Formula & Space group & Case & Functional & Remark & N(E) within ~0.2 eV of E$_{F}$ [states/eV per atom] \\
\hline
Pd$_{4}$Au$_{3}$Sn intermetallic & I4/mmm & (100) slab, 8.4 Å slab & HSE12s & doubtful & 0.302 \\
Sc$_{3}$Pd$_{2}$Cu intermetallic & P4/mmm & - & HSE06 & - & 0.497 \\
Ru$_{2}$Ni$_{2}$Cu intermetallic & I4/mmm & - & BEEF-vdW & - & 0.911 \\
Zr$_{3}$TiRh$_{4}$ intermetallic & P4/mmm & (110) slab, 8.8 Å slab & PBEsol & - & 0.907 \\